Calculated properties

* Zr2RuIn (P4/mmm), fixed Zr2FeIn cell: PET-OMat-S (machine-learned potential) minimum optical phonon frequency ω_min at the Γ point (imaginary modes negative) 106.8 cm-1
* B2PSb (P-4m2), +1.12% shear strain between [110] and [001]: GGA-PBEsol minimum optical phonon frequency ω_min at the Γ point (imaginary modes negative) 203.0 cm-1, κ_l,avg (300 K) 187.2 W/m-K, lattice contribution to the thermal conductivity normal to the c axis at 300 K 213.0 W/m-K, lattice thermal conductivity in the c direction at 300 K 135.7 W/m-K, direction-averaged lattice contribution to the thermal conductivity at 300 K with every element isotopically pure 243.4 W/m-K
* CdAuSn (F-43m): SevenNet-0 (machine-learned potential) minimum optical phonon frequency ω_min at the Γ point (imaginary modes negative) 86.80 cm-1
* La6MnZnN2 (I4/mmm), +2.4% biaxial strain in the (110) plane, other dimensions held: GGA-PBEsol minimum optical phonon frequency ω_min at the Γ point (imaginary modes negative) 38.37 cm-1
* ScSbCr2O6 (R3): PET-OMat-S (machine-learned potential) (remark: not the ground state) minimum optical phonon frequency ω_min at the Γ point (imaginary modes negative) 123.9 cm-1
* BaClBr (Pnma): r2SCAN+D3(BJ) minimum optical phonon frequency ω_min at the Γ point (imaginary modes negative) 21.20 cm-1, ε_∞ (isotropic average) 3.161, direction-averaged n(0) 1.778
* N2O (Pnma), P = 4 GPa: DFT-LDA minimum optical phonon frequency ω_min at the Γ point (imaginary modes negative) 56.36 cm-1
* beta-ZrSi (Cmcm): PET-MAD-S 1.6 (machine-learned potential) minimum optical phonon frequency ω_min at the Γ point (imaginary modes negative) 152.6 cm-1
* AuGaO2 (R-3m): MACE-MPA-0 (machine-learned potential) minimum optical phonon frequency ω_min at the Γ point (imaginary modes negative) 88.40 cm-1
* Pb2CdI6 (P-31m), P = 1.5 GPa: HSE06+D3 minimum optical phonon frequency ω_min at the Γ point (imaginary modes negative) 12.93 cm-1
* Mg6S5 (C2/m): GGA-PBEsol minimum optical phonon frequency ω_min at the Γ point (imaginary modes negative) 107.0 cm-1, ε_∞ (isotropic average) 8.562, κ_l,avg (300 K) 4.199 W/m-K, direction-averaged lattice contribution to the thermal conductivity at 300 K with every element isotopically pure 4.237 W/m-K, direction-averaged n(0) 2.926
* Pt3Pd2Cu (P-3m1): EAM (force field) minimum optical phonon frequency ω_min at the Γ point (imaginary modes negative) 39.97 cm-1
* Mg5SSe4 (I4/mmm), -1.5% biaxial strain in the (001) plane: r2SCAN meta-GGA minimum optical phonon frequency ω_min at the Γ point (imaginary modes negative) 69.74 cm-1, ε_∞ (isotropic average) 5.577, direction-averaged n(0) 2.361, optical anisotropy Δn (n_e − n_o) 0.009
* SrCoO6Br (P312), ε_[0001] = +1%, uniaxial: GGA-PBEsol minimum optical phonon frequency ω_min at the Γ point (imaginary modes negative) 120.3 cm-1
* HfFeIrZn (F-43m): MACE-MPA-0 (machine-learned potential) minimum optical phonon frequency ω_min at the Γ point (imaginary modes negative) 143.2 cm-1
* Ba3Ca3Bi2SbH3 (R32), P = 8 GPa: r2SCAN meta-GGA minimum optical phonon frequency ω_min at the Γ point (imaginary modes negative) 50.00 cm-1
* TiCr2 (Fd-3m), +1.5% biaxial strain in the (001) plane: HSE06 hybrid DFT minimum optical phonon frequency ω_min at the Γ point (imaginary modes negative) 234.2 cm-1
* Mg5CdPt4Au2 (I4/mmm), P = 10 GPa: GGA-PBEsol minimum optical phonon frequency ω_min at the Γ point (imaginary modes negative) 72.38 cm-1
* GdGaO3 (R-3c): GGA-PBEsol minimum optical phonon frequency ω_min at the Γ point (imaginary modes negative) -65.36 cm-1
* Y2NBi (P4/nmm): GGA-PBEsol minimum optical phonon frequency ω_min at the Γ point (imaginary modes negative) 49.82 cm-1
* half-Heusler MgPtSb (F-43m), -0.5% biaxial strain in the (110) plane: GGA-PBEsol minimum optical phonon frequency ω_min at the Γ point (imaginary modes negative) 137.0 cm-1
* ordered HgS0.4Se0.6 (R3m), fixed Cd5S2Se3 cell: GGA-PBEsol minimum optical phonon frequency ω_min at the Γ point (imaginary modes negative) 15.81 cm-1
* KLiBe2Bi2 (P-3m1): GGA-PBEsol minimum optical phonon frequency ω_min at the Γ point (imaginary modes negative) 22.85 cm-1, κ_l,avg (300 K) 2.388 W/m-K, lattice contribution to the thermal conductivity normal to the c axis at 300 K 3.013 W/m-K, lattice thermal conductivity in the c direction at 300 K 1.140 W/m-K, direction-averaged lattice contribution to the thermal conductivity at 300 K with every element isotopically pure 2.393 W/m-K
* Ag2CdGeS4 (I-42m): GGA-PBEsol minimum optical phonon frequency ω_min at the Γ point (imaginary modes negative) 36.19 cm-1